Relaxed structures from a DFT study of the etch step (*N)2(*NH)SiH + HF(g) + NH3(g) → (*N)2(*NH)SiF + H2(g) + NH3(g) (HF replacing H, with NH3 as the proton's relay) on β-Si3N4(0001) with 6.0 Si-H and 6.0 NH per nm²

They can include metastable forms, forms that only their symmetry keeps from distorting, and reference structures, such as a clean host or a free molecule. Many lattices were held, and may come from another functional. Learned potentials proposed many of the starting structures, and made any amorphous part.

A slab (1 F, 40 H, 61 N and 45 Si atoms), relaxed in r2SCAN+rVV10 with the first 60 atoms held:
147
Lattice="13.1581 0 0 -6.5791 11.3953 0 0 0 30" pbc="T T F"
H 10.907 0.976 6
H 6.859 1.361 6
H 1.971 1.461 6
H 4.328 4.775 6
H 0.28 5.159 6
H 8.55 5.26 6
H -2.251 8.573 6
H 6.859 8.958 6
H 1.971 9.058 6
H 4.546 1.866 6.36
H -0.657 2.727 6.36
H 9.269 3.005 6.359
H -2.033 5.664 6.36
H 5.922 6.525 6.36
H 2.689 6.803 6.359
H 4.546 9.463 6.36
H -0.657 10.323 6.36
H -3.89 10.602 6.359
N 8.772 0 7.197
Si 10.487 0.212 7.197
Si 7.731 1.379 7.197
Si 1.52 2.207 7.197
N -0.203 2.392 7.197
N 4.609 2.426 7.197
N 8.752 2.779 7.197
N 2.193 3.798 7.197
Si 3.908 4.011 7.197
Si 1.152 5.177 7.197
Si 8.099 6.006 7.197
N -1.97 6.225 7.197
N 6.376 6.191 7.197
N 2.173 6.577 7.197
N -4.386 7.597 7.197
Si -2.672 7.809 7.197
Si 7.731 8.975 7.197
Si 1.52 9.804 7.197
N -0.203 9.989 7.197
N 4.609 10.023 7.197
N -4.406 10.375 7.197
N 4.386 0 8.649
N 10.985 1.02 8.649
N 1.97 1.372 8.649
N 6.783 1.406 8.649
Si 5.059 1.591 8.649
Si -1.152 2.42 8.649
Si 9.251 3.586 8.649
N -2.193 3.799 8.649
N 4.406 4.818 8.649
N 0.203 5.205 8.649
N 8.549 5.171 8.649
Si -1.52 5.389 8.649
Si 5.427 6.218 8.649
Si 2.672 7.384 8.649
N 4.386 7.597 8.649
N -2.173 8.617 8.649
N 1.97 8.969 8.649
N 6.782 9.003 8.649
Si 5.059 9.188 8.649
Si -1.152 10.017 8.649
Si -3.908 11.183 8.649
N 8.771 0 10.11
Si 10.488 0.201 10.09
Si 7.739 1.386 10.094
Si 1.508 2.212 10.092
N -0.218 2.39 10.102
N 4.617 2.413 10.104
N 8.759 2.791 10.102
N 2.193 3.798 10.108
Si 3.909 4 10.094
Si 1.16 5.184 10.095
Si 8.089 6.008 10.095
N -1.964 6.211 10.104
N 6.361 6.194 10.103
N 2.183 6.59 10.103
N -4.387 7.597 10.111
Si -2.67 7.796 10.094
Si 7.741 8.983 10.092
Si 1.508 9.809 10.093
N -0.22 9.989 10.104
N 4.617 10.011 10.102
N -4.398 10.389 10.103
N 10.965 1.018 11.528
N 1.983 1.392 11.53
N 6.791 1.387 11.534
N 4.384 4.824 11.531
N 0.214 5.186 11.532
N 8.562 5.186 11.533
N -2.198 8.615 11.535
N 1.981 8.987 11.532
N 6.793 8.992 11.533
Si 5.076 1.591 11.569
Si -1.156 2.402 11.572
Si 9.246 3.599 11.568
Si -1.501 5.384 11.567
Si 5.418 6.206 11.567
Si 2.664 7.4 11.566
Si 5.078 9.192 11.567
Si -1.165 9.999 11.567
Si -3.919 11.201 11.568
N -2.191 3.794 11.673
N 4.387 7.603 11.684
N -2.196 11.393 11.686
N 4.605 2.496 12.949
N 6.437 6.167 12.948
N 2.121 6.544 12.95
Si 10.46 0.26 12.996
Si 7.701 1.351 13.007
Si 1.558 2.209 12.999
N -0.145 2.354 12.956
N 8.71 2.736 12.953
Si 3.894 4.056 13.004
Si 1.118 5.153 13.012
Si 8.142 5.99 13.009
N -1.972 6.279 12.954
Si -2.676 7.838 13.007
Si 7.705 8.936 13.002
Si 1.551 9.79 13.003
N -0.153 9.952 12.954
N 4.612 10.096 12.959
N -4.47 10.346 12.961
N 2.193 3.805 13.151
N -4.381 7.594 13.158
N 2.183 11.389 13.157
H 4.572 1.948 13.8
H -0.58 2.707 13.81
H 9.251 2.942 13.786
H -1.992 5.727 13.804
H 5.975 6.46 13.8
H 2.618 6.784 13.798
H 4.438 9.498 13.76
H -0.605 10.285 13.796
H -3.872 10.501 13.765
H 10.914 1.057 14.149
H 2.026 1.408 14.156
H 6.783 1.364 14.168
H 4.368 4.84 14.166
H 0.208 5.17 14.172
H 8.58 5.191 14.171
H -2.212 8.631 14.168
H 2.006 8.991 14.164
H 6.787 8.95 14.165
H -0.035 0.156 14.719
N -0.163 0.401 15.7
F -0.953 2.797 15.708
H -0.643 1.843 15.757
H 5.736 11.148 16.083
H 0.721 0.236 16.17

A slab (1 F, 35 H, 60 N and 45 Si atoms), relaxed in r2SCAN+rVV10 with the first 60 atoms held:
141
Lattice="13.1581 0 0 -6.5791 11.3953 0 0 0 30" pbc="T T F"
H 10.907 0.976 6
H 6.859 1.361 6
H 1.971 1.461 6
H 4.328 4.775 6
H 0.28 5.159 6
H 8.55 5.26 6
H -2.251 8.573 6
H 6.859 8.958 6
H 1.971 9.058 6
H 4.546 1.866 6.36
H -0.657 2.727 6.36
H 9.269 3.005 6.359
H -2.033 5.664 6.36
H 5.922 6.525 6.36
H 2.689 6.803 6.359
H 4.546 9.463 6.36
H -0.657 10.323 6.36
H -3.89 10.602 6.359
N 8.772 0 7.197
Si 10.487 0.212 7.197
Si 7.731 1.379 7.197
Si 1.52 2.207 7.197
N -0.203 2.392 7.197
N 4.609 2.426 7.197
N 8.752 2.779 7.197
N 2.193 3.798 7.197
Si 3.908 4.011 7.197
Si 1.152 5.177 7.197
Si 8.099 6.006 7.197
N -1.97 6.225 7.197
N 6.376 6.191 7.197
N 2.173 6.577 7.197
N -4.386 7.597 7.197
Si -2.672 7.809 7.197
Si 7.731 8.975 7.197
Si 1.52 9.804 7.197
N -0.203 9.989 7.197
N 4.609 10.023 7.197
N -4.406 10.375 7.197
N 4.386 0 8.649
N 10.985 1.02 8.649
N 1.97 1.372 8.649
N 6.783 1.406 8.649
Si 5.059 1.591 8.649
Si -1.152 2.42 8.649
Si 9.251 3.586 8.649
N -2.193 3.799 8.649
N 4.406 4.818 8.649
N 0.203 5.205 8.649
N 8.549 5.171 8.649
Si -1.52 5.389 8.649
Si 5.427 6.218 8.649
Si 2.672 7.384 8.649
N 4.386 7.597 8.649
N -2.173 8.617 8.649
N 1.97 8.969 8.649
N 6.782 9.003 8.649
Si 5.059 9.188 8.649
Si -1.152 10.017 8.649
Si -3.908 11.183 8.649
N 8.772 0 10.109
Si 10.487 0.201 10.093
Si 7.74 1.386 10.094
Si 1.511 2.212 10.092
N -0.217 2.39 10.104
N 4.615 2.414 10.101
N 8.763 2.79 10.102
N 2.192 3.799 10.11
Si 3.91 4 10.093
Si 1.16 5.186 10.094
Si 8.089 6.011 10.093
N -1.962 6.212 10.102
N 6.361 6.19 10.102
N 2.181 6.59 10.103
N -4.385 7.597 10.107
Si -2.669 7.799 10.094
Si 7.739 8.981 10.093
Si 1.508 9.809 10.093
N -0.219 9.99 10.103
N 4.616 10.01 10.102
N -4.401 10.391 10.105
N 10.963 1.02 11.532
N 1.985 1.396 11.541
N 6.793 1.39 11.532
N 4.384 4.821 11.531
N 0.212 5.187 11.534
N 8.562 5.188 11.531
N -2.197 8.621 11.532
N 1.981 8.99 11.532
N 6.789 8.971 11.528
Si 5.078 1.594 11.567
Si -1.165 2.403 11.565
Si 9.242 3.602 11.567
Si -1.505 5.391 11.567
Si 5.418 6.205 11.566
Si 2.663 7.404 11.566
Si 5.077 9.186 11.566
Si -1.163 10.005 11.567
Si -3.915 11.195 11.571
N 4.386 0.005 11.674
N -2.192 3.799 11.681
N 4.385 7.597 11.679
N 4.602 2.493 12.95
N 6.433 6.158 12.95
N -1.976 6.293 12.949
N 4.605 10.088 12.949
N -4.463 10.332 12.943
Si 10.474 0.252 13.006
Si 7.7 1.35 13.007
Si 1.549 2.233 12.975
N -0.146 2.359 12.953
N 8.699 2.743 12.95
Si 3.9 4.054 13.005
Si 1.12 5.161 13.007
Si 8.139 5.993 13.005
N 2.119 6.549 12.952
Si -2.686 7.855 13.008
Si 7.699 8.943 13.003
Si 1.557 9.796 13.006
N -0.148 9.965 12.95
N 8.771 0.001 13.155
N 2.19 3.808 13.152
N 8.769 7.594 13.153
H 4.499 1.924 13.782
H -0.594 2.708 13.792
H 9.2 2.983 13.797
H -2.026 5.739 13.796
H 5.977 6.474 13.797
H 2.621 6.789 13.798
H 4.566 9.536 13.797
H -0.607 10.282 13.796
H -4.108 10.691 13.82
H 10.946 1.039 14.166
H 6.785 1.367 14.168
H 4.359 4.843 14.168
H 0.207 5.168 14.17
H 8.585 5.192 14.166
H -2.213 8.635 14.171
H 2.001 8.995 14.168
H 6.786 8.965 14.166
F 2.044 1.403 14.257
